Calculated properties

crystal & space group & case & functional & remark & result \\
\hline
WCl$_6$ on clean α-Al$_2$O$_3$(0001) & - & molecularly adsorbed at 0.73 per nm² & RPBE-D3//r²SCAN+rVV10 & not checked against measurements; at best metastable, as a reacted form is lower in r2SCAN+rVV10 & adsorption energy (negative if bound) -1.01 eV \\
F at the hcp Ru Σ7 (21-30)[0001] symmetric tilt GB & - & area per solute atom of 0.61 nm² & DFT (PBEsol) & the same calculation in r2SCAN missed its lab check & segregation energy from a substitutional site in bulk Ru (negative if bound) (most stable site) -2.23 eV \\
cubic diamond (C) & - & fluorine in an interstitial position, defects of charge +1 at 1 × 10²⁰ cm⁻³, no scattering by free electrons or holes & r²SCAN + T-matrix and Boltzmann transport & this method missed its lab check on dopants that give free carriers; rough, as an atom is too loosely held to be harmonic & lattice thermal conductivity at 300 K (free paths limited by boundaries to 20 nm) 66.3 W/(m K); lattice thermal conductivity at 300 K (free paths limited by boundaries to 100 nm) 198 W/(m K); lattice thermal conductivity at 300 K (free paths limited by boundaries to 1000 nm) 463 W/(m K) \\
α-quartz SiO$_2$ & P3$_2$21 & copper atom occupying a silicon lattice site, charge +1, spin 2, about C2 symmetry, nucleus: Cu with 4 O at 1.74 to 1.99 Å, part of the defect and with the most spin & PBEsol on HSE06 geometries & a lower, rearranged state exists & net spin on the atom (in its Voronoi cell) 0.989 electrons \\
gas-phase reaction SiH3(NEt2) → SiH3(NHEt) + C2H4 & - & - & PBE0-D3(BJ) & not checked against measurements & activation enthalpy at 298 K (one step) 280.2 kJ/mol; activation entropy at 298 K and 1 bar (one step) -5 J/(mol K) \\
elementary step SiClI$_3$* + * → SiI$_3$* + Cl* on NbSi$_2$(10-12) with Si termination & - & - & RPBE//rev-vdW-DF2 & the path may rise further; only an estimate, as no saddle converged & energy of the transition state relative to the gas-phase reactant 0.48 eV \\
aqueous cleavage of the Si-O bond of Si(OH)2-O in the ring Si(OH)2O(Si(OH)2O)2 (a cluster model of strained SiO2) by water & - & associative pathway in pure water, 3 extra explicit H2O & LC-ωPBE-D3(BJ)/SMD//B3LYP-D4 & this method missed its lab check; in ωB97M-V/SMD it lies below a neighboring minimum, so is no barrier from that side & Gibbs energy of the first transition state relative to the separated reactants (Si-O forms and 2 H transfers, 25 °C) 70.2 kJ/mol \\
H-loss step TiHN(a) → TiN(a) + H(a) on the N/Ti-terminated TiN(100) slab & - & - & rev-vdW-DF2 & this method missed its lab check & activation barrier from the adsorbed reactant 1.39 eV \\